DFT results

La2Pt4AlSi3 (lanthanum platinum aluminum silicide) [C222], neutral vacant Pt site (site 3 of 3), cell size N_atoms = 30; HSE06; density of states N(E) averaged over approximately EF ± 0.4 eV 0.439 states/eV per atom